Formula & System & Functional & Remark & z_X,mid − (z_M1 + z_M2)/2 at s = 0.36 Å [Å] & z_X,mid − (z_M1 + z_M2)/2 at s = 0.82 Å [Å] & z_X,mid − (z_M1 + z_M2)/2 at s = 1.31 Å [Å] & z_X,mid − (z_M1 + z_M2)/2 at s = 1.71 Å [Å] & z_X,mid − (z_M1 + z_M2)/2 at s = 2.19 Å [Å] & z_X,mid − (z_M1 + z_M2)/2 at s = 2.62 Å [Å] \\
\hline
1L AlInTe₃ (α-In₂Se₃ prototype, bottom→top Te-Al-Te-In-Te) & polar form with its fourfold metal at the bottom, uniform polarization reversal at fixed lattice, starting from fourfold metal below and sixfold above, s = path length over all atoms & r2SCAN+rVV10 & not checked against measurements & 0.33 & 0.28 & 0.20 & 0.11 & -0.02 & -0.13 \\